Calculated properties

crystal  system  functional  remark  result
a-HfO2 surface after ligand exchange of 5.0 OH/nm² by Br, starting from 6.7 OH/nm²  reaction OH(surface) + HBr(g) → Br(surface) + H2O(g), 1.20 nm² surface cell  HSE06//r²SCAN+rVV10  not checked against measurements; a rebuilt layer, which a real surface needn't reach; one patch of a glass that a learned potential made  mean energy change of the reaction on going from zero to this coverage -0.25 eV; coverage-averaged reaction energy, 3.3 nm⁻² → this coverage 0.10 eV
(0001) surface of AlN, three quarters of its topmost aluminum atoms capped by NH2 and the remainder by NH3, after exchanging 1.0 NH2 per square nanometer for chlorine  reaction NH2(surface) + 1/2 Cl2(g) → Cl(surface) + 1/2 N2(g) + H2(g), 1.00 nm² surface cell  r²SCAN+rVV10  not checked against measurements; the polar slab has an unscreened field  mean energy change of the reaction on going from zero to this coverage -1.10 eV
initially unpassivated copper (111) surface with chlorine adsorbed to an areal density of 9.1 atoms/nm²  reaction 1/2 Cl2(g) → Cl(surface), 0.66 nm² surface cell  RPBE//r²SCAN+rVV10  r2SCAN+rVV10 missed its lab check  mean energy change of the reaction on going from zero to this coverage -1.05 eV; coverage-averaged reaction energy, 6.1 nm⁻² → this coverage -0.16 eV
rearranged form of bare β-Si3N4(0001), after replacing 2 N by 3 O at 0.7 places per nm²  reaction 2 N(surface) + 3 H2O(g) → 3 O(surface) + 2 NH3(g), 1.50 nm² cell  rev-vdW-DF2//r²SCAN+rVV10  not checked against measurements; its edge-sharing tetrahedra may be unusually reactive  mean energy change of the reaction on going from zero to this coverage -4.36 eV
Si(100)-(2×1), with one H on each dimer atom, after replacing 6.8 H per nm² by Br  reaction H(surface) + HBr(g) → Br(surface) + H2(g), 1.18 nm² cell  HSE06//r²SCAN+rVV10  r2SCAN+rVV10 missed its lab check on metals  mean energy change of the reaction on going from zero to this coverage -0.62 eV; coverage-averaged reaction energy, 5.1 nm⁻² → this coverage -0.51 eV
alpha-Al2O3 (0001) bearing 15.3 bridging OH per nm², with 10.2 OH per nm² replaced by Cl  reaction OH(surface) + 1/2 Cl2(g) → Cl(surface) + 1/2 O2(g) + 1/2 H2(g), 1.37 nm² surface cell  HSE06//r²SCAN+rVV10  not checked against measurements; a rebuilt layer, which a real surface needn't reach  mean energy change of the reaction on going from zero to this coverage 1.93 eV
O/TiN(100) with 11.2 O atoms nm⁻² adsorbed on the originally clean surface  reaction O(g) → O(surface), 0.71 nm² surface cell  rev-vdW-DF2//r²SCAN+rVV10  not checked against measurements; a rebuilt layer, which a real surface needn't reach; the slab may be too thin  mean energy change of the reaction on going from zero to this coverage -6.11 eV
initially unpassivated molybdenum (110) surface with fluorine adsorbed to an areal density of 10.7 atoms/nm²  reaction HF(g) → F(surface) + 1/2 H2(g), 0.84 nm² surface cell  RPBE//r²SCAN+rVV10  r2SCAN+rVV10 missed its lab check  mean energy change of the reaction on going from zero to this coverage -0.94 eV
Si0.5Ge0.5(100)-(2×1), with one H on each dimer atom, after adsorbing 13.1 O per nm²  reaction 1/2 O2(g) → O(surface), 1.23 nm² cell  r²SCAN+rVV10  this method missed its lab check on metals; a rebuilt layer, which a real surface needn't reach; one random arrangement of the alloy  mean energy change of the reaction on going from zero to this coverage -3.87 eV; coverage-averaged reaction energy, 6.5 nm⁻² → this coverage -3.89 eV
monolayer MoS2, after replacing 0.7 S per nm² by O  reaction S(surface) + 1/2 O2(g) → O(surface) + 1/2 S2(g), 1.40 nm² cell  r²SCAN+rVV10  not checked against measurements  mean energy change of the reaction on going from zero to this coverage -0.56 eV
rearranged, initially bare β-Ga2O3(010) with 2.9 O/nm² each replaced by 2 F  reaction O(surface) + F2(g) → 2 F(surface) + 1/2 O2(g), 1.37 nm² surface cell  r²SCAN+rVV10  not checked against measurements; a rebuilt layer, which a real surface needn't reach  mean energy change of the reaction on going from zero to this coverage -5.65 eV
HCl/anatase-TiO2(101) (coverage 2.6 nm⁻², clean starting surface)  reaction HCl(g) → HCl(surface, split or whole), 1.16 nm² surface cell  rev-vdW-DF2//r²SCAN+rVV10  not checked against measurements  mean energy change of the reaction on going from zero to this coverage -1.01 eV; coverage-averaged reaction energy, 1.7 nm⁻² → this coverage -1.06 eV
initially unpassivated aluminum (110) surface with chlorine adsorbed to an areal density of 1.1 atoms/nm²  reaction Cl(g) → Cl(surface), 0.90 nm² surface cell  rev-vdW-DF2//r²SCAN+rVV10  r2SCAN+rVV10 missed its lab check  mean energy change of the reaction on going from zero to this coverage -3.79 eV
initially bare Ir(111), after adsorbing 11.8 I per nm²  reaction HI(g) → I(surface) + 1/2 H2(g), 0.76 nm² cell  r²SCAN+rVV10  this method missed its lab check; a rebuilt layer, which a real surface needn't reach  mean energy change of the reaction on going from zero to this coverage -1.03 eV
hydroxylated bixbyite Y2O3 (111) slab, 3.1 bridging OH per nm², 1.0 OH per nm² replaced by Cl  reaction OH(surface) + HCl(g) → Cl(surface) + H2O(g), 1.94 nm² surface cell  (RPA+rSE)@PBEsol//r²SCAN+rVV10  not checked against measurements; rSE may overbind here  mean energy change of the reaction on going from zero to this coverage -0.95 eV
initially bare amorphous InGaZnO4, after replacing 6.0 O per nm² by 2 F each  reaction O(surface) + 2 HF(g) → 2 F(surface) + H2O(g), 1.16 nm² cell  rev-vdW-DF2//r²SCAN+rVV10  not checked against measurements; one patch of a glass that a learned potential made  mean energy change of the reaction on going from zero to this coverage -1.53 eV; coverage-averaged reaction energy, 3.4 nm⁻² → this coverage -1.29 eV